Computed values

r²SCAN on r²SCAN+rVV10 geometries gives the reaction Ge-Ge + H2 → Ge-H + H-Ge of one molecule with one Ge-Ge bond in amorphous GeSe network (at one 2.52 Å bond picked as typical, with the attacked Ge bonded to 4 Ge, and the leaving Ge to 2 Se and 2 Ge at angles of 85°, 114° and 120° to the bond) (remark: not checked against measurements; a learned potential made the glass) an initial-state energy (molecule next to the bond) referenced to the free gas and the bare glass of 0.25 eV. PBE0-D3(BJ) on r²SCAN+rVV10 geometries gives the reaction Mg-O + NH3 → Mg-NH2 + H-O of one molecule with one Mg-O bond in amorphous MgSiO3 network (at one 1.96 Å bond picked as typical, with the attacked Mg bonded to 4 O, and the leaving O to 1 Si and 3 Mg at angles of 90°, 95° and 156° to the bond) (remark: not checked against measurements; a learned potential made the glass; other bonds change too; the search is unsure in glasses with a metal) an initial-state energy (molecule next to the bond) referenced to the free gas and the bare glass of 0.64 eV. r²SCAN on r²SCAN+rVV10 geometries predicts that the reaction Si-O + HBr → Si-Br + H-O of one molecule with one Si-O bond in borophosphosilicate glass (BPSG) with 3 B and 2 P atoms per 14 Si atoms (Si28B6P4O75 cell) (at one 1.6 Å bond picked for a low product, with the attacked Si bonded to 4 O, and the leaving O to 1 B and 1 Si at an angle of 140° to the bond) (remark: not checked against measurements; the glass is a bond-switching model) has an initial-state energy (molecule next to the bond) referenced to the free gas and the bare glass of 0.02 eV. r²SCAN on r²SCAN+rVV10 geometries gives the reaction Si-O + HBr → Si-Br + H-O of one molecule with one Si-O bond in amorphous Hf2Si2O5N2 network (at one 1.6 Å bond picked for a low transition state and for a low product, with the attacked Si bonded to 3 O and 1 N, and the leaving O to 1 Si and 1 Hf at an angle of 137° to the bond) (remark: not checked against measurements; a learned potential made the glass; other bonds change too; the search is unsure in glasses with a metal) an initial-state energy (molecule next to the bond) referenced to the free gas and the bare glass of 0.85 eV. PBE0-D3(BJ) on r²SCAN+rVV10 geometries gives the reaction Nb-O + NH3 → Nb-NH2 + H-O of one molecule with one Nb-O bond in amorphous Nb2O5 network (at one 3.39 Å bond picked for a low transition state, with the attacked Nb bonded to 5 O, and the leaving O to 2 Nb at angles of 113° and 134° to the bond) (remark: not checked against measurements; a learned potential made the glass; other bonds change too; the search is unsure in glasses with a metal; counted from a lower form of the glass) an initial-state energy (molecule next to the bond) referenced to the free gas and the bare glass of -1.01 eV. rev-vdW-DF2 on r²SCAN+rVV10 geometries predicts that the reaction Si-Si + NH3 → Si-NH2 + H-Si of one molecule with one Si-Si bond in silicon-rich a-SiN:H ([H] = 13 at.%, cell composition Si52N56H16) (at one 2.6 Å bond picked for a low transition state, with the attacked Si bonded to 2 N and 2 Si, and the leaving Si to 1 N and 3 Si at angles of 109°, 112° and 126° to the bond) (remark: not checked against measurements; the glass is a bond-switching model) has an initial-state energy (molecule next to the bond) referenced to the free gas and the bare glass of -0.53 eV. r²SCAN+rVV10 gives the reaction S-S + HBr → S-Br + H-S of one molecule with one S-S bond in amorphous GeS2 network (at one 2.06 Å bond picked for a low transition state, with the attacked S bonded to 1 S and 1 Ge, and the leaving S to 2 S at an angle of 107° to the bond) (remark: not checked against measurements; a learned potential made the glass) an initial-state energy (molecule next to the bond) referenced to the free gas and the bare glass of -0.34 eV. PBE0-D3(BJ) on r²SCAN+rVV10 geometries gives the reaction Al-O + H2 → Al-H + H-O of one molecule with one Al-O bond in amorphous Zr2Al2O7 network (at one 2.08 Å bond picked as typical, with the attacked Al bonded to 5 O, and the leaving O to 2 Al and 2 Zr at angles of 91°, 94° and 109° to the bond) (remark: not checked against measurements; a learned potential made the glass; the search is unsure in glasses with a metal) an initial-state energy (molecule next to the bond) referenced to the free gas and the bare glass of 0.78 eV. PBE0-D3(BJ) on r²SCAN+rVV10 geometries predicts that the reaction Si-N + HCl → Si-Cl + H-N of one molecule with one Si-N bond in amorphous SiCN:H dielectric whose H atomic fraction is 21% (represented by Si46N32C26H28) (at one 1.79 Å bond picked for a low product, with the attacked Si bonded to 1 H and 3 N, and the leaving N to 3 Si at angles of 89° and 120° to the bond) (remark: not checked against measurements; the glass is a bond-switching model; this glass's gap and easiest reactions may be those of defects) has an initial-state energy (molecule next to the bond) referenced to the free gas and the bare glass of -0.60 eV. r²SCAN+rVV10 gives the reaction Si-N + HCl → Si-Cl + H-N of one molecule with one Si-N bond in amorphous Si4O5N2 network (at one 1.84 Å bond picked for a low product, with the attacked Si bonded to 3 O and 1 N, and the leaving N to 3 Si at angles of 110° and 142° to the bond) (remark: not checked against measurements; a learned potential made the glass) an initial-state energy (molecule next to the bond) referenced to the free gas and the bare glass of 1.59 eV. r²SCAN on r²SCAN+rVV10 geometries predicts that the reaction Si-O + HCl → Si-Cl + H-O of one molecule with one Si-O bond in BSG oxide with a 4:15 B-to-Si atomic ratio (simulation cell Si30B8O72) (at one 1.61 Å bond picked as typical, with the attacked Si bonded to 4 O, and the leaving O to 2 Si at an angle of 144° to the bond) (remark: not checked against measurements; the glass is a bond-switching model) has an initial-state energy (molecule next to the bond) referenced to the free gas and the bare glass of -0.19 eV. PBE0-D3(BJ) on r²SCAN+rVV10 geometries predicts that the reaction Si-O + H2 → Si-H + H-O of one molecule with one Si-O bond in low-density amorphous SiO2 (at one 1.63 Å bond picked for a low transition state, with the attacked Si bonded to 4 O, and the leaving O to 2 Si at an angle of 125° to the bond) (remark: not checked against measurements; the glass is a bond-switching model) has an initial-state energy (molecule next to the bond) referenced to the free gas and the bare glass of -0.12 eV. rev-vdW-DF2 on r²SCAN+rVV10 geometries predicts that the reaction Al-O + H2O → Al-OH + H-O of one molecule with one Al-O bond in amorphous LaAlO3 network (at one 1.71 Å bond picked for a low transition state, with the attacked Al bonded to 4 O, and the leaving O to 1 Al and 2 La at angles of 128° and 130° to the bond) (remark: not checked against measurements; a learned potential made the glass; other bonds change too; the search is unsure in glasses with a metal; includes a lasting rearrangement of the glass) has an initial-state energy (molecule next to the bond) referenced to the free gas and the bare glass of -0.07 eV. PBE0-D3(BJ) on r²SCAN+rVV10 geometries predicts that the reaction Ti-O + NH3 → Ti-NH2 + H-O of one molecule with one Ti-O bond in amorphous TiSi2O6 network (at one 1.82 Å bond picked for a low transition state, with the attacked Ti bonded to 6 O, and the leaving O to 1 Si and 1 Ti at an angle of 140° to the bond) (remark: not checked against measurements; a learned potential made the glass; other bonds change too; the search is unsure in glasses with a metal) has an initial-state energy (molecule next to the bond) referenced to the free gas and the bare glass of -1.04 eV. rev-vdW-DF2 on r²SCAN+rVV10 geometries gives the reaction Si-O + H2S → Si-SH + H-O of one molecule with one Si-O bond in porous organosilicate glass (SiCOH) with two methyl groups to three Si (modelled as Si27C18O45H54) (at one 1.63 Å bond picked for a low product, with the attacked Si bonded to 3 O and 1 C, and the leaving O to 2 Si at an angle of 151° to the bond) (remark: not checked against measurements; the glass is a bond-switching model) an initial-state energy (molecule next to the bond) referenced to the free gas and the bare glass of -0.40 eV. PBE0-D3(BJ) on r²SCAN+rVV10 geometries predicts that the reaction B-N + HBr → B-Br + H-N of one molecule with one B-N bond in a-SiBCN (8 at.% H, Si28B24N54C8H10 supercell) (at one 1.44 Å bond picked as typical, with the attacked B bonded to 2 N and 1 C, and the leaving N to 2 B and 1 Si at angles of 98° and 129° to the bond) (remark: not checked against measurements; the glass is a bond-switching model; this glass's gap and easiest reactions may be those of defects) has an initial-state energy (molecule next to the bond) referenced to the free gas and the bare glass of 1.80 eV.